DFT results

formula; symmetry; case; theory; result; lab value
orthorhombic lead chloride; -; at 8 GPa; r2SCAN; "shear modulus (Hill average) 20.60 GPa; Young's modulus (Hill average) 56.62 GPa; Poisson's ratio (Hill average) 0.374; longitudinal speed of sound in a polycrystal 3.876 km/s; transverse speed of sound in a polycrystal 1.738 km/s"; PbCl2 (orthorhombic, Pnma) at ambient pressure: shear modulus = 10.24 GPa (298 K, Hill average of single-crystal constants, Brillouin scattering elastic constants), Poisson's ratio = 0.342 (single crystal, 298 K, isotropic Hill average from single-crystal elastic constants, Brillouin scattering), longitudinal speed of sound = 2.698 km/s (single crystal, 298 K, isotropic Hill average from single-crystal elastic constants, Brillouin scattering), transverse speed of sound = 1.323 km/s (single crystal, 298 K, isotropic Hill average from single-crystal elastic constants, Brillouin scattering)
Bi2Se2IBr; Pm, monoclinic; -; rVV10; "shear modulus (Hill average) 10.32 GPa; Young's modulus (Hill average) 26.89 GPa; Poisson's ratio (Hill average) 0.302"; -